{"formula": "splitting of cyclo[CH(SiH₃)CHCHCHCH] into cyclo[CH(SiH₂)CHCHCHCH] and atomic hydrogen on silicon-terminated PtSi(011) (all species adsorbed, axes b < a < c)", "xc": "harmonic transition-state theory on optB88-vdW//rev-vdW-DF2", "remark": "the same calculation in rev-vdW-DF2 missed its lab check on barriers; DFT didn't follow the whole path", "200 °C forward rate constant, log10(k/s⁻¹)": 6.5, "300 °C forward rate constant, log10(k/s⁻¹)": 7.4, "400 °C forward rate constant, log10(k/s⁻¹)": 8.1, "log10 of the backward rate constant in site⁻¹ s⁻¹ at 300 °C and unit coverages": 0.9, "log10 γ at 300 °C, γ = reaction probability per gas-surface collision": 0.0}
{"formula": "the reaction CH3CCH* → CH2CCH* + H* on N/Ti-terminated TiN(100)", "xc": "harmonic transition-state theory on RPBE//rev-vdW-DF2", "remark": "the reactant is unbound in this method, so this means little", "200 °C forward rate constant, log10(k/s⁻¹)": 3.3, "300 °C forward rate constant, log10(k/s⁻¹)": 5.2, "400 °C forward rate constant, log10(k/s⁻¹)": 6.4}
{"formula": "surface reaction Al(CH₃CH(CH₂)CH₃)3Cl(ads) + RuCl(CO)₃(ads) → Al(CH₃CH(CH₂)CH₃)2Cl(ads) + Ru(CH₃CH(CH₂)CH₃)Cl(CO)₃(ads) on RuAl(100) with Al termination", "xc": "harmonic transition-state theory on r²SCAN+rVV10//rev-vdW-DF2", "remark": "the same calculation in rev-vdW-DF2 missed its lab check on barriers; a much lower path may exist", "log10(kf/s⁻¹) at 200 °C, per site at unit coverages": -9.0, "log10(kf/s⁻¹) at 300 °C, per site at unit coverages": -5.2, "log10(kf/s⁻¹) at 400 °C, per site at unit coverages": -2.5, "log10 of the backward rate constant in site⁻¹ s⁻¹ at 300 °C and unit coverages": -2.5}
{"formula": "step in which adsorbed MoO₂Cl₂ and adsorbed Si react to give adsorbed MoO₂Cl and adsorbed SiCl on Mo(110)", "xc": "harmonic transition-state theory on RPBE//rev-vdW-DF2", "remark": "only an estimate, as no saddle converged", "log10(kf/s⁻¹) at 200 °C, per site at unit coverages": -1.8, "log10(kf/s⁻¹) at 300 °C, per site at unit coverages": 0.8, "log10(kf/s⁻¹) at 400 °C, per site at unit coverages": 2.6, "log10 of the backward rate constant in site⁻¹ s⁻¹ at 300 °C and unit coverages": 0.3}
{"formula": "step in which adsorbed Rh(CH₂CHCH₂)(CO)₂ and adsorbed O react to give adsorbed Rh(CH₂CHCH₂)(CO) and adsorbed CO₂ on Rh(211)", "xc": "harmonic transition-state theory on rev-vdW-DF2", "remark": "this method missed its lab check on barriers; the saddle is only one stage's, and another may be higher; DFT didn't follow the whole path", "log10(kf/s⁻¹) at 200 °C, per site at unit coverages": -2.9, "log10(kf/s⁻¹) at 300 °C, per site at unit coverages": -0.2, "log10(kf/s⁻¹) at 400 °C, per site at unit coverages": 1.8, "log10 of the backward rate constant in site⁻¹ s⁻¹ at 300 °C and unit coverages": 2.8}
{"formula": "decomposition of P2* to 2 P* on Al-terminated Al₃Ta(110)", "xc": "harmonic transition-state theory on RPBE//rev-vdW-DF2", "remark": "the barrier may be too low, as DFT didn't follow the whole path", "200 °C forward rate constant, log10(k/s⁻¹)": 0.3, "300 °C forward rate constant, log10(k/s⁻¹)": 2.5, "400 °C forward rate constant, log10(k/s⁻¹)": 4.1, "log10 of the backward rate constant in site⁻¹ s⁻¹ at 300 °C and unit coverages": 4.3}
{"formula": "COH* → CO* + H* on Co(0001)", "xc": "harmonic transition-state theory on RPBE//rev-vdW-DF2", "200 °C forward rate constant, log10(k/s⁻¹)": 2.7, "300 °C forward rate constant, log10(k/s⁻¹)": 4.5, "400 °C forward rate constant, log10(k/s⁻¹)": 5.7, "log10 of the backward rate constant in site⁻¹ s⁻¹ at 300 °C and unit coverages": -4.3}
{"formula": "OC(O)CC(O)CFO* → OC(O)CC(O)CO* + F* on Cu(111)", "xc": "harmonic transition-state theory on rev-vdW-DF2", "remark": "this method missed its lab check on barriers; a lower path, on which other bonds change too, may exist", "200 °C forward rate constant, log10(k/s⁻¹)": 1.3, "300 °C forward rate constant, log10(k/s⁻¹)": 3.5, "400 °C forward rate constant, log10(k/s⁻¹)": 5.1, "log10 of the backward rate constant in site⁻¹ s⁻¹ at 300 °C and unit coverages": 6.8}
{"formula": "the reaction CH2CH2CCCHCHC* → CHCH2CCCHCHC* + H* on Ir(211)", "xc": "harmonic transition-state theory on RPBE//rev-vdW-DF2", "200 °C forward rate constant, log10(k/s⁻¹)": 11.2, "300 °C forward rate constant, log10(k/s⁻¹)": 11.5, "400 °C forward rate constant, log10(k/s⁻¹)": 11.8, "log10 of the backward rate constant in site⁻¹ s⁻¹ at 300 °C and unit coverages": 7.3}
{"formula": "COOH* → CO* + OH* on Si-terminated Mo₃Si(110)", "xc": "harmonic transition-state theory on RPBE//rev-vdW-DF2", "remark": "the saddle is mainly another motion than the bond's breaking", "200 °C forward rate constant, log10(k/s⁻¹)": 8.3, "300 °C forward rate constant, log10(k/s⁻¹)": 9.2, "400 °C forward rate constant, log10(k/s⁻¹)": 9.8, "log10 of the backward rate constant in site⁻¹ s⁻¹ at 300 °C and unit coverages": -4.0}
{"formula": "the reaction CH3CC* → CH3C* + C* on Ru(0001)", "xc": "harmonic transition-state theory on rev-vdW-DF2", "remark": "this method missed its lab check on barriers", "200 °C forward rate constant, log10(k/s⁻¹)": 3.1, "300 °C forward rate constant, log10(k/s⁻¹)": 4.8, "400 °C forward rate constant, log10(k/s⁻¹)": 6.0, "log10 of the backward rate constant in site⁻¹ s⁻¹ at 300 °C and unit coverages": 1.4}
{"formula": "Ta(HBr)(NH)Br₃* dissociation into Ta(NH)Br₃* + HBr* on the nitrogen-terminated (101̄1) surface of ε-TaN", "xc": "harmonic transition-state theory on r²SCAN+rVV10//rev-vdW-DF2", "remark": "the same calculation in rev-vdW-DF2 missed its lab check on barriers", "200 °C forward rate constant, log10(k/s⁻¹)": 10.7, "300 °C forward rate constant, log10(k/s⁻¹)": 11.0, "400 °C forward rate constant, log10(k/s⁻¹)": 11.2, "log10 of the backward rate constant in site⁻¹ s⁻¹ at 300 °C and unit coverages": 2.7}
{"formula": "the reaction AlH(CH2CHCH2)* → AlH* + CH2CHCH2* on Al/Ni-terminated NiAl(110)", "xc": "harmonic transition-state theory on RPBE//rev-vdW-DF2", "200 °C forward rate constant, log10(k/s⁻¹)": 0.3, "300 °C forward rate constant, log10(k/s⁻¹)": 2.3, "400 °C forward rate constant, log10(k/s⁻¹)": 3.7, "log10 of the backward rate constant in site⁻¹ s⁻¹ at 300 °C and unit coverages": 8.4}
{"formula": "fragmentation of surface-bound SiIN(C(CH₃)(NCH(CH₃)₂))(CH(CH₃)₂) into surface-bound SiN(C(CH₃)(NCH(CH₃)₂))(CH(CH₃)₂) and one I adatom on silicon-terminated CoSi₂(111)", "xc": "harmonic transition-state theory on rev-vdW-DF2", "remark": "this method missed its lab check on barriers", "200 °C forward rate constant, log10(k/s⁻¹)": 5.2, "300 °C forward rate constant, log10(k/s⁻¹)": 6.6, "400 °C forward rate constant, log10(k/s⁻¹)": 7.6, "log10 of the backward rate constant in site⁻¹ s⁻¹ at 300 °C and unit coverages": 1.0}
{"formula": "the reaction Si3H8* → SiH3SiHSiH3* + H* on Si-terminated C54-TiSi2(111) precovered with 10.3 Cl per nm²", "case": "1.36 nm² cell", "xc": "harmonic transition-state theory on rev-vdW-DF2", "remark": "this method missed its lab check on clean surfaces' barriers; the surface itself rearranges; the layer rearranges into a lower form than its reference; an adsorbed state may be short-lived; it may split as it lands; the layer has a lower arrangement that the search missed; counts from the reactant's rearranged layer; the top may be too high, as its layer is in a higher form than the reactant's; may include a further rebuilding of the surface", "200 °C forward rate constant, log10(k/s⁻¹)": -8.7, "300 °C forward rate constant, log10(k/s⁻¹)": -5.1, "400 °C forward rate constant, log10(k/s⁻¹)": -2.7}
{"formula": "surface reaction ScI₃* + AlH₂* ⟶ AlH₂I* + ScI₂* on the Al/Sc-terminated Al₃Sc(111) slab", "xc": "harmonic transition-state theory on rev-vdW-DF2", "remark": "this method missed its lab check on barriers", "log10(kf/s⁻¹) at 200 °C, per site at unit coverages": -1.8, "log10(kf/s⁻¹) at 300 °C, per site at unit coverages": 0.7, "log10(kf/s⁻¹) at 400 °C, per site at unit coverages": 2.4, "log10 of the backward rate constant in site⁻¹ s⁻¹ at 300 °C and unit coverages": 10.0}
{"formula": "dissociation of adsorbed CHNH₂ into CHNH* and H* on Si-terminated t-MoSi₂(112) (tetragonal)", "xc": "harmonic transition-state theory on rev-vdW-DF2", "remark": "this method missed its lab check on barriers; the surface itself rearranges", "200 °C forward rate constant, log10(k/s⁻¹)": 3.6, "300 °C forward rate constant, log10(k/s⁻¹)": 5.1, "400 °C forward rate constant, log10(k/s⁻¹)": 6.2}
{"formula": "dissociation of adsorbed SiCl₄ into adsorbed SiCl₃ and Cl on Ni/Si-terminated NiSi(111) at a preadsorbed Si coverage of 2.6 nm⁻²", "case": "in-plane cell area 1.16 nm²", "xc": "harmonic transition-state theory on RPBE//rev-vdW-DF2", "remark": "may be too fast, as any rise to the separated fragments isn't counted; the reactant is unbound in this method, so this means little", "200 °C forward rate constant, log10(k/s⁻¹)": 3.1, "300 °C forward rate constant, log10(k/s⁻¹)": 4.7, "400 °C forward rate constant, log10(k/s⁻¹)": 5.8}
{"formula": "reaction Ru(CH3C(O)CC(CH3)O)* → Ru* + CH3C(O)CC(CH3)O* on Ru/Si-terminated CsCl-type RuSi(110)", "xc": "harmonic transition-state theory on RPBE//rev-vdW-DF2", "remark": "the saddle has no imaginary mode on a rigid slab", "200 °C forward rate constant, log10(k/s⁻¹)": 5.6, "300 °C forward rate constant, log10(k/s⁻¹)": 6.8, "400 °C forward rate constant, log10(k/s⁻¹)": 7.6, "log10 of the backward rate constant in site⁻¹ s⁻¹ at 300 °C and unit coverages": 9.6}
{"formula": "dissociation of adsorbed cyclo[CH₂CH₂CHCHCH] into adsorbed cyclopentadiene and H on the Si-terminated (101̄2) surface of TaSi₂", "xc": "harmonic transition-state theory on r²SCAN+rVV10//rev-vdW-DF2", "remark": "the same calculation in rev-vdW-DF2 missed its lab check on barriers", "200 °C forward rate constant, log10(k/s⁻¹)": 2.6, "300 °C forward rate constant, log10(k/s⁻¹)": 4.6, "400 °C forward rate constant, log10(k/s⁻¹)": 6.0, "log10 of the backward rate constant in site⁻¹ s⁻¹ at 300 °C and unit coverages": 5.6}
{"formula": "reaction Rh(CO)* → Rh* + CO* on Si-terminated MnP-type RhSi(011) (axes b < a < c)", "xc": "harmonic transition-state theory on optB88-vdW//rev-vdW-DF2", "remark": "the same calculation in rev-vdW-DF2 missed its lab check on barriers", "200 °C forward rate constant, log10(k/s⁻¹)": 0.4, "300 °C forward rate constant, log10(k/s⁻¹)": 2.5, "400 °C forward rate constant, log10(k/s⁻¹)": 4.0, "log10 of the backward rate constant in site⁻¹ s⁻¹ at 300 °C and unit coverages": 10.2}
{"formula": "dissociation of adsorbed CH₂NH₂ into adsorbed CHNH₂ and an adsorbed H atom on Al-terminated γ-TiAl(110)", "xc": "harmonic transition-state theory on optB88-vdW//rev-vdW-DF2", "remark": "the same calculation in rev-vdW-DF2 missed its lab check on barriers", "200 °C forward rate constant, log10(k/s⁻¹)": 3.8, "300 °C forward rate constant, log10(k/s⁻¹)": 5.4, "400 °C forward rate constant, log10(k/s⁻¹)": 6.5, "log10 of the backward rate constant in site⁻¹ s⁻¹ at 300 °C and unit coverages": 3.8}
{"formula": "cleavage of the Al–CH₃CH(CH₂)CH₃ bond in adsorbed Al(CH₃CH(CH₂)CH₃)Cl₂, yielding AlCl₂* + CH₃CH(CH₂)CH₃*, on Al/Co-terminated CoAl(110)", "xc": "harmonic transition-state theory on rev-vdW-DF2", "remark": "this method missed its lab check on barriers; no saddle, as the path falls straight to the products", "200 °C forward rate constant, log10(k/s⁻¹)": 11.1, "300 °C forward rate constant, log10(k/s⁻¹)": 11.3, "400 °C forward rate constant, log10(k/s⁻¹)": 11.5, "log10 of the backward rate constant in site⁻¹ s⁻¹ at 300 °C and unit coverages": 9.0, "log10 γ at 300 °C, γ = reaction probability per gas-surface collision": 0.0}
{"formula": "SiCl* + H* → HCl* + Si* step on the Co/Si-terminated (100) facet of CoSi", "xc": "harmonic transition-state theory on r²SCAN+rVV10//rev-vdW-DF2", "remark": "the same calculation in rev-vdW-DF2 missed its lab check on barriers; the slab's lower magnetic state isn't used", "log10(kf/s⁻¹) at 200 °C, per site at unit coverages": 1.8, "log10(kf/s⁻¹) at 300 °C, per site at unit coverages": 3.8, "log10(kf/s⁻¹) at 400 °C, per site at unit coverages": 5.2, "log10 of the backward rate constant in site⁻¹ s⁻¹ at 300 °C and unit coverages": 11.4}
{"formula": "Al(C₂H₅)₃Cl* → Al(C₂H₅)₂Cl* + C₂H₅* on Al-terminated Al₃Ti(110)", "xc": "harmonic transition-state theory on rev-vdW-DF2", "remark": "this method missed its lab check on barriers; an earlier saddle may be higher; only an estimate, as no saddle converged; further bonds break past the saddle", "200 °C forward rate constant, log10(k/s⁻¹)": 9.8, "300 °C forward rate constant, log10(k/s⁻¹)": 10.3, "400 °C forward rate constant, log10(k/s⁻¹)": 10.7, "log10 of the backward rate constant in site⁻¹ s⁻¹ at 300 °C and unit coverages": 7.2}
{"formula": "WO₃* → WO₂* + O* on W(110)", "xc": "harmonic transition-state theory on rev-vdW-DF2", "remark": "this method missed its lab check on barriers", "200 °C forward rate constant, log10(k/s⁻¹)": 7.1, "300 °C forward rate constant, log10(k/s⁻¹)": 8.0, "400 °C forward rate constant, log10(k/s⁻¹)": 8.6, "log10 of the backward rate constant in site⁻¹ s⁻¹ at 300 °C and unit coverages": -0.6, "log10 γ at 300 °C, γ = reaction probability per gas-surface collision": 0.0}
{"formula": "the reaction Al(CH3)Cl* → AlCl* + CH3* on Al/Rh-terminated RhAl(110)", "xc": "harmonic transition-state theory on RPBE//rev-vdW-DF2", "200 °C forward rate constant, log10(k/s⁻¹)": 6.4, "300 °C forward rate constant, log10(k/s⁻¹)": 7.4, "400 °C forward rate constant, log10(k/s⁻¹)": 8.0, "log10 of the backward rate constant in site⁻¹ s⁻¹ at 300 °C and unit coverages": 9.3}
{"formula": "C₂H₅* ⟶ C₂H₄* + H* at the Ni-terminated (100) facet of δ-phase Ni₂Si (lattice constants b < a < c)", "xc": "harmonic transition-state theory on rev-vdW-DF2", "remark": "this method missed its lab check on barriers", "200 °C forward rate constant, log10(k/s⁻¹)": 11.6, "300 °C forward rate constant, log10(k/s⁻¹)": 11.8, "400 °C forward rate constant, log10(k/s⁻¹)": 12.1, "log10 of the backward rate constant in site⁻¹ s⁻¹ at 300 °C and unit coverages": 9.1}
{"formula": "formation of HCN* and H* from CH₂N* on the Mo/N-terminated β-Mo₂N(001) slab", "xc": "harmonic transition-state theory on optB88-vdW//rev-vdW-DF2", "remark": "the same calculation in rev-vdW-DF2 missed its lab check on barriers", "200 °C forward rate constant, log10(k/s⁻¹)": 9.3, "300 °C forward rate constant, log10(k/s⁻¹)": 10.0, "400 °C forward rate constant, log10(k/s⁻¹)": 10.5, "log10 of the backward rate constant in site⁻¹ s⁻¹ at 300 °C and unit coverages": 8.7}